First-principles data

With r2SCAN meta-GGA, we obtain for LiCa₂CuSeS₂ (R3̄m, rhombohedral) an E_f of -1.7 eV per atom.

With r2SCAN+rVV10, we obtain for Sn₂SiO₆ (P2₁2₁2, orthorhombic) an E_f of -2.3 eV per atom.

Calculations on MgBO₂F (Cmc2₁, orthorhombic) with r2SCAN meta-GGA yield an E_f of -3.0 eV per atom.

With r2SCAN meta-GGA, we obtain for NiCu6Sn (P63/mmc) an E_f of 0.1 eV per atom.